DFT results

an interstitial O2 molecule in 5:1:3 amorphous In-Ga-Zn oxide (ratio In:Ga:Zn) (at a site beside a void where it rests at charge 0 as a triplet O2 molecule, with O bonded to Zn at 2.18 Å, Zn at 2.28 Å, and O bonded to In at 2.60 Å) was studied in HSE06 (relaxed in HSE06) (remark: a learned potential made the glass; not checked against measurements, and a related check on crystals missed; one site in one model), where its charge-state transition level (−1/−2) under the CBM equals 0.31 eV.